First-principles data

Formula, Symmetry, Method, Calculated energy gap [eV], experiment
SrC2, Cmce, DFT-r2SCAN, 2.1, -
PdCu3, I4/mmm, DFT-r2SCAN, 0.0, "PdCu3 (Fm-3m): band gap = 0 eV (a metal, no gap)"
Cs2Rb3KTa2O8, "R3, rhombohedral", PBE0, 5.6, -
InAsSe, "Pnma, orthorhombic", rev-vdW-DF2, 0.6, -
Li2MgZnAs2, "P-4m2, tetragonal", DFT-r2SCAN, 1.6, -
ZnGa2SiN4, I-42m, DFT-HSE06, 4.0, -
HgGe3Si4As2, C2, G0W0 with spin-orbit coupling, 1.0, -
(As2)(S6)2(As4O6)2, "R-3m, rhombohedral", HSE06+D3, 2.9, -